monoclinic zirconia, Zr self-interstitial, charge -1, spin 1/2, about C1 symmetry, nucleus: Zr with 7 O at 2.10 to 2.36 Å and 1 Zr at 2.63 Å, 5.11 Å from the atom with the most spin
functional: DD-PBE0 on HSE06 geometries
remark: hardly checked against measurements for such a metal; much of the isotropic part may be the PAW potential's error; the isotropic part is numerically unsure by about 3 MHz; the orbital term is left out, and may be large; the isotropic part lacks core polarization
isotropic component of the ⁹¹Zr hyperfine tensor: 29.4 MHz